First-principles data

| compound | case | method | remark | core-level C 1s binding-energy shift (relative to C bonded to 2 H, N and C in gaseous Hf(NEt2)4, a mean over 8 such atoms) [eV] | initial-state part of the C 1s shift (relative to C bonded to 2 H, N and C in gaseous Hf(NEt2)4, a mean over 8 such atoms) [eV] | final-state (screening) part of the C 1s shift (relative to C bonded to 2 H, N and C in gaseous Hf(NEt2)4, a mean over 8 such atoms) [eV] |
|---|---|---|---|---|---|---|
| SiO2(101) (α-cristobalite, single SiOH: 4.9 nm⁻²) | C atom (in C8H21HfN2; bonded to 2 H, N and C; C-N 1.46 Å, C-C 1.53 Å; one of 3 alike) of the adsorbed product of the step O-Hf(NEt2)3* → O-HfH(NEt2)2* + EtN=CHMe (earlier: Hf(NEt2)4 binds at O-H and loses NEt2 as HNEt2), adsorbate coverage of 0.61 per nm² | r2SCAN ΔSCF on r2SCAN+rVV10 geometries | not checked against measurements; the product may have lower forms | -0.11 | 0.37 | -0.48 |